First-principles data

a-Al<sub>2</sub>O<sub>3</sub> with F (reconstructed), one impact of a neutral 25 eV Ar atom, perpendicular incidence, target point 0.1 Å from the highest Al, line 0.84 Å from F lying 1.3 Å above the top and 0.10 Å from Al lying at the top, substrate at 0 K | r²SCAN molecular dynamics (remark: not checked against measurements; one trajectory, not a mean; a learned potential made the glass) | KE of reflected Ar 1.15 eV | Ar energy retention on reflection 4.6 % | final polar angle of the scattered Ar atom relative to the surface normal 42 ° | angular deflection of the scattered argon from its initial direction 138 °